Simulation summary

| Formula | Space group | Case | Theory | Result |
|---|---|---|---|---|
| AlPO4 | P21 | +1.5% biaxial strain in the (010) plane | GGA-PBE | strain energy 1.049 meV per atom; average of the two in-plane principal stresses (tension taken as positive) 0.804 GPa |
| Ta2O5 | Pmmn | +2.25% biaxial strain in the (001) plane, other dimensions held | PET-MAD-S 1.6 (machine-learned potential) | strain energy 21.48 meV per atom; average of the two in-plane principal stresses (tension taken as positive) 10.60 GPa |
| alpha-Ti | P63/mmc | +5.4% shear strain between [0001] and [1-100] | GFN1-xTB (tight binding) | strain energy 7.478 meV per atom; shear stress component 2.451 GPa |
| Ga2TiO5 | C2/c | +1.6% uniaxial strain along [010] | GFN1-xTB (tight binding) | strain energy 1.565 meV per atom; uniaxial stress σ (positive in tension) 3.120 GPa |
| Na6S5O | P3 | +2% uniaxial strain along [1-100], other dimensions held | WC | strain energy 1.270 meV per atom; uniaxial stress σ (positive in tension) 0.953 GPa |
| SnSi5C6 | P3m1 | -3% uniaxial strain along [1-100] | GGA-PBEsol | strain energy 12.99 meV per atom; uniaxial stress σ (positive in tension) -12.30 GPa |
| ordered MoS0.5Se0.5Te | P3m1 | -2% biaxial strain in the (0001) plane | LDA | strain energy 11.91 meV per atom; average of the two in-plane principal stresses (tension taken as positive) -4.678 GPa |
| CdZnSnO4 | Pmma | -1.6% biaxial strain in the (001) plane | SevenNet-0 (machine-learned potential) | strain energy 3.758 meV per atom; average of the two in-plane principal stresses (tension taken as positive) -2.832 GPa |